a free-standing (011) film of 8 cation layers cut from monoclinic (P21/c) HfO2, with 3 HF taken up on each face per 37 Å² cell
functional: one-shot HSE06 on r2SCAN+rVV10 orbitals and geometries
remark: not checked against measurements; sensitive to the arrangement of H
change in ionisation energy from the bare film (from the bulk band edge, mean of both faces): 1.46 eV